Computed values

We ran ωB97M-V//ωB97X-D3(BJ) on I⁻ formation from gas-phase IrI₄⁻ by neutral loss of IrI₃ (remark: not checked against measurements; a ground state's spin is unsure) and found that its energy change on dissociation at 0 K is 2.91 eV. We ran ωB97M-V//ωB97X-D3(BJ) on the gas-phase dissociation SeH(OiPr)⁺ → SeH + OiPr⁺ (rearranged) (remark: not checked against measurements; the ion is at best metastable) and found that its energy change on dissociation at 0 K is -0.68 eV. We ran ωB97M-V//ωB97X-D3(BJ) on the gas-phase dissociation Li(Me-amd)⁺ → Li⁺ + Me-amd (Me-amd: N,N'-dimethylacetamidinato) (remark: not checked against measurements) and found that its energy change on dissociation at 0 K is 2.63 eV. When the fragmentation of gas-phase Pt(PF₃)₂⁺ to PF₃⁺ and neutral Pt(PF₃) is calculated with ωB97M-V//ωB97X-D3(BJ) (remark: not checked against measurements), the energy change on dissociation at 0 K is 4.82 eV. When the gas-phase dissociation Hf(NMe2)2(OH)2⁺ → Hf(NMe2)(OH)2⁺ + NMe2 is calculated with ωB97M-V//ωB97X-D3(BJ) (remark: not checked against measurements), the energy change on dissociation at 0 K is 2.78 eV. We ran ωB97M-V//ωB97X-D3(BJ) on the gas-phase dissociation InCl2(OMe)⁻ → InCl(OMe) + Cl⁻ (remark: not checked against measurements) and found that its energy change on dissociation at 0 K is 2.26 eV. When the gas-phase dissociation SI⁻ → S⁻ + I is calculated with ωB97M-V//ωB97X-D3(BJ) (remark: not checked against measurements), the energy change on dissociation at 0 K is 2.58 eV. When the gas-phase dissociation GeMeF⁺ → GeF⁺ + CH3 is calculated with ωB97M-V//ωB97X-D3(BJ) (remark: not checked against measurements), the energy change on dissociation at 0 K is 1.19 eV. When the gas-phase dissociation SiH3OO⁻ (rearranged) → SiH3O + O⁻ (parent molecule: silylperoxyl radical) is calculated with ωB97M-V//ωB97X-D3(BJ) (remark: not checked against measurements), the energy change on dissociation at 0 K is 3.81 eV. We ran ωB97M-V//ωB97X-D3(BJ) on the gas-phase dissociation ZrCl3(acac)⁺ → ZrCl2(acac) + Cl⁺ (acac: acetylacetonato) (remark: not checked against measurements) and found that its energy change on dissociation at 0 K is 8.20 eV. We ran ωB97M-V//ωB97X-D3(BJ) on H loss from RhH(OAc)₂⁺ to give Rh(OAc)₂⁺ in the gas phase (remark: not checked against measurements; a ground state's spin is unsure) and found that its energy change on dissociation at 0 K is 2.18 eV. When the gas-phase dissociation AlMeEt⁻ → AlEt + CH3⁻ is calculated with ωB97M-V//ωB97X-D3(BJ) (remark: not checked against measurements), the energy change on dissociation at 0 K is 2.74 eV. When the gas-phase dissociation RuO2Br2⁺ → RuO2Br⁺ + Br is calculated with ωB97M-V//ωB97X-D3(BJ) (remark: not checked against measurements; a ground state's spin is unsure), the energy change on dissociation at 0 K is 2.04 eV. We ran ωB97M-V//ωB97X-D3(BJ) on the gas-phase dissociation Sb(iPr)Cl2⁺ → Sb(iPr)Cl + Cl⁺ (remark: not checked against measurements) and found that its energy change on dissociation at 0 K is 7.72 eV. When the gas-phase dissociation ZnEt(OSiMe3)⁺ → ZnEt⁺ + OSiMe3 is calculated with ωB97M-V//ωB97X-D3(BJ) (remark: not checked against measurements), the energy change on dissociation at 0 K is 2.81 eV. We ran ωB97M-V//ωB97X-D3(BJ) on the S⁻ + F dissociation channel of gas-phase SF⁻ (remark: not checked against measurements) and found that its energy change on dissociation at 0 K is 3.86 eV.